Simulation summary

1. a-Si$_3$N$_4$ slab terminated by NH$_2$ (4.3 nm⁻²) and NH (4.3 nm⁻²), reaction [C2H3O2]* + Hf(OtBu)4 → OtBu* + [C2H3O2]Hf(OtBu)3 (Hf(OtBu)4 = tetrakis(tert-butoxo)hafnium) at a full inhibitor layer of acetic acid (bound by AcOH + NH2* → C2H3O2* + NH3; 4.3 per nm²), 1.16 nm² surface unit cell: rev-vdW-DF2//r²SCAN+rVV10 (remark: not checked against measurements; its edge-sharing tetrahedra may be unusually reactive; one patch of a glass that a learned potential made; the slab has a lower form) reaction energy (from the separated reactants to the adsorbed products) -0.50 eV, reaction energy (from the separated reactants to the separated products) 0.03 eV
2. the reaction MoCp(CO)2(NO)* → MoCp(CO)2* + NO* on Mo(110): RPBE//rev-vdW-DF2 (remark: this method puts whole depositions too far uphill) reaction energy (each species adsorbed separately) -0.38 eV
3. non-crystalline HfO$_2$ with 6.7 surface OH groups per square nanometer, reaction O-[C5H13O2Si]* + Hf(OtBu)4 → O-Hf(OtBu)3* + [C5H13O2Si]OtBu* (Hf(OtBu)4 = tetrakis(tert-butoxo)hafnium) at a full inhibitor layer of trimethoxy(propyl)silane (bound by Si(nPr)(OMe)3 + H* → SiC5H13O2* + CH4O; 2.5 per nm²), 1.19 nm² surface unit cell: rev-vdW-DF2//r²SCAN+rVV10 (remark: not checked against measurements; one patch of a glass that a learned potential made; other bonds change too) reaction energy (from the separated reactants to the adsorbed products) 1.72 eV
4. non-crystalline SiO$_2$ with 4.1 surface OH groups per square nanometer, reaction [C4H9O3P]H* + MoF6 → [C4H9O3P]MoF5* + HF at a full inhibitor layer of butylphosphonic acid (bound by BuPO3H2 + OH* → PC4H10O3* + H2O; 3.4 per nm²), 1.45 nm² surface unit cell: r²SCAN+rVV10 (remark: not checked against measurements; one patch of a glass that a learned potential made; the slab has a lower form) reaction energy (from the separated reactants to the separated products) 0.43 eV
5. reaction Rh(CH2CHCHCH2)(Cp)* → Rh(cyclo[CCHCHCHCH])(CH2CHCHCH2)* + H* on Rh(211): RPBE//rev-vdW-DF2 (remark: this method puts whole depositions too far uphill) reaction energy (each species adsorbed separately) -1.02 eV
6. reaction Ni(cyclo[C(CHCH3)CHCHCHCH])* → Ni* + cyclo[C(CHCH3)CHCHCHCH]* on Ni/Si-terminated NiSi(111): rev-vdW-DF2 (remark: this method puts whole depositions too far uphill) reaction energy (each species adsorbed separately) 0.47 eV
7. H-covered Si(001)-2×1, reaction SiHSiH3(g) + H* → SiH2(SiH3)* (insertion in a surface bond) at a surface Ge atom next to Si, surface cell area 2.36 nm²: RPBE//r²SCAN+rVV10 (remark: not checked against measurements; a structure isn't fully relaxed) reaction energy (from the separated reactants to the product) -2.48 eV
8. the reaction NH2* → NH* + H* on Ir(111): rev-vdW-DF2 (remark: not checked against measurements) reaction energy (each species adsorbed separately) -0.21 eV